Calculated properties

Task: estimate the r2SCAN result for Ni at the Σ7 (321)[-111] symmetric tilt grain boundary in fcc Rh (substituting on the most open Rh site, one solute atom per 0.81 nm²) (remark: this method missed its lab check).
Answer: solute segregation energy, referenced to a substitutional site in bulk Rh (negative values favour segregation) -0.07 eV

Task: estimate the r2SCAN+rVV10 result for Al at the coincidence interface of Rh(111) with two sheets of graphene (Rh-site substitution (most open site), one solute atom every 0.81 nm², 13:16 lattice match of surface cells, rotated 13.9°, graphene under -1.6% and -1.6% strain) (remark: not checked against measurements; an idealized interface, with no sites tried inside the graphene).
Answer: solute segregation energy, referenced to a substitutional site in bulk Rh (negative values favour segregation) -0.22 eV